Calculated properties

c-Si, complex of a substitutional Pt impurity and a substitutional In impurity, spin state with total moment 0 μB for defect charge +1 and 1 μB for defect charge 0 by HSE06 (remark: such values missed their lab check) -> 0 K emission peak width (FWHM) for capture of a VBM hole by the 0 charge state 0.08 eV